| Formula | Case | Method | Remark | Log10 of the forward rate constant in s⁻¹ (200 °C, per site at unit coverages) | Log10 of the forward rate constant in s⁻¹ (300 °C, per site at unit coverages) | Log10 of the forward rate constant in s⁻¹ (400 °C, per site at unit coverages) |
|---|---|---|---|---|---|---|
| surface reaction TaF5* + H* ⟶ TaF4* + HF* over Si-terminated TaSi2(10-12) with 13.8 nm⁻² of preadsorbed H | simulation cell of 1.53 nm² in the surface plane | harmonic transition-state theory on optB88-vdW//rev-vdW-DF2 | the same calculation in rev-vdW-DF2 missed its lab check on clean surfaces' barriers; the surface itself rearranges; the barrier may be too high, as the path starts above the reactants' lowest state; the layer rearranges into a higher form than its reference, and a lower one may exist; the barrier may be too low, as DFT didn't follow the whole path; DFT didn't follow the whole path; may be too fast, as any rise to the separated fragments isn't counted | -8.9 | -5.0 | -2.3 |